First-principles data

formula & case & method & remark & shortest Si-Co distance (adsorbate Si, surface Co) [Å] & longest Si-H bond length in the adsorbate [Å] \\
\hline
SiH3 adsorbed on Co/Si-terminated CoSi(100) precovered with 3.2 Me-amd per nm² & 1.56 nm² cell, Me-amd: N,N'-dimethylacetamidinate & rev-vdW-DF2 & the layer has a lower arrangement that the search missed & 2.28 & 1.52 \\